Simulation summary

Hg3Al3Sb3SO2 (Cm) by HSE06 => E_f -0.54 eV per atom
ordered InBr2.5Cl0.5 (#1) by r²SCAN+D4 => E_f -1.26 eV per atom
Au3 Cd1 (#221) by PBEsol => E_f -0.14 eV per atom
burnt lime (CaO) (#63) by HSE06 (remark: doubtful: it includes the strain energy of another functional's geometry) => E_f -2.95 eV per atom; vs experimental value: CaO (rock salt, Fm-3m): formation enthalpy -151.7 kcal/mol
Ta2Nb5 (R-3m) by MACE-MPA-0 (machine-learned potential) => E_f 0.00 eV per atom
Cu1 Ti1 Zr2 (#123) by r²SCAN+rVV10 (remark: doubtful: it includes the strain energy of another functional's geometry) => E_f -0.07 eV per atom
Au1 Cs1 S1 (#63) by r2SCAN => E_f -0.92 eV per atom
C3 Si2 Zr1 (#44) by vdW-DF => E_f -0.14 eV per atom
ordered Hg0.2Zn0.8Te0.6S0.4 (#1) by PBEsol => E_f -0.46 eV per atom
full-Heusler TaFe2Al (#225) by r2SCAN => E_f -0.30 eV per atom
BaAl2PtAu (I4mm) by PBEsol => E_f -0.76 eV per atom
Cl6 Li2 Re1 (#148) by optB86b-vdW (remark: doubtful: it includes the strain energy of another functional's geometry) => E_f -1.34 eV per atom
Y2ZrIr3 (P-3m1) by N12 => E_f -0.76 eV per atom
Co1 Ge2 Hf2 Pt1 (#156) by PBEsol => E_f -0.79 eV per atom
HRhSe2 (Pmn21) by HSE06+D3(BJ) => E_f -0.38 eV per atom
Cu1 K4 O2 Rb1 S1 (#123) by PBEsol => E_f -1.08 eV per atom
ordered In0.25Al0.75P0.5As0.5 (#35) by LDA (remark: doubtful: it includes the strain energy of another functional's geometry) => E_f -0.44 eV per atom
ordered Al0.25Ga0.75Te0.25Se0.5S0.25 (#6) by r²SCAN+D3(BJ) => E_f -0.66 eV per atom
Cs2MgPbSe2S2 (C2) by PBEsol => E_f -0.88 eV per atom
Fe1 O3 Sc1 (#38) by mBEEF (remark: not the ground state) => E_f -2.69 eV per atom
Cu1 In6 Ni2 Pd3 (#148) by HSE06 => E_f -0.32 eV per atom
ordered Mg0.5Cd0.5SnAs2 (#82) by r2SCAN => E_f -0.31 eV per atom
LaFeCoP2 (I-4m2) by rMS-RPBEl => E_f -0.95 eV per atom
BaCa2S3 (Immm) by PBEsol => E_f -2.06 eV per atom
As2 Cl1 Lu1 O4 (#123) by PBEsol => E_f -1.83 eV per atom
O4 Sb2 Sr1 (#12) by optB88-vdW (remark: doubtful: it includes the strain energy of another functional's geometry) => E_f -2.11 eV per atom
BaIn2P2 (P63/mmc) by PET-OMat-S (machine-learned potential) => E_f -0.58 eV per atom
In3AlN2As2 (C2) by r2SCAN => E_f -0.33 eV per atom
Ca1 Sb1 Sc1 (#129) by rMS-RPBEl (remark: doubtful: it includes the strain energy of another functional's geometry) => E_f -0.80 eV per atom
Pd1 Pt1 S2 (#98) by LDA => E_f -0.52 eV per atom
lead(II) zirconate (PbZrO3) (#167) by PBEsol => E_f -2.57 eV per atom
Ba2 Se4 Si1 (#11) by AM05 (remark: doubtful: it includes the strain energy of another functional's geometry) => E_f -1.46 eV per atom